First-principles data

Calculations on In6P2As3Sb (space group Cm) with PBEsol+D3 yield a heat of formation of -0.17 eV per atom.
With DFT-PBE, we obtain for a N-on-O substitution in anti-K2NiF4-type Ca4P2O (1 out of 5) an energy of substitution of 4.89 eV.
Calculations on the (11-20) surface of InAlPSb (space group R3m) (6.5 Å film) with PBE+D3(BJ) yield an electron affinity of 4.62 eV.
With DFT-PBEsol, we obtain for an Ag-on-Rb substitution in Cs3RbF4 (space group Pm-3m) (1 out of 4) an energy of substitution of 3.91 eV.
With TASK, we obtain for InGa2N3 (space group P3m1) a theoretical largest energy gap near the Fermi level of 1.015 eV and a theoretical energy of the lowest unoccupied state relative to the highest occupied state of 1.015 eV.
With rev-vdW-DF2, we obtain for a neutral missing Se atom (next to 2 Sn and 1 Ti) in TiSnSe2Te2 (space group Pm) (24 atoms/cell) a D(E) averaged from about 0.4 eV below to about 0.4 eV above E_F of 0.523 states/eV per atom.
Calculations on Hf3AlN (space group Cmcm) with DFT-r2SCAN yield a V/N of 16.6 Å³/atom.
Calculations on a Sb-on-Ge substitution (10-fold site) in MgAu2TiGe2 (space group R3m) (1 out of 8) with DFT (LDA) (remark: doubtful) yield a net spin magnetisation per cell of 0.001 μ_B and a maximum local spin moment of 0.000 μ_B.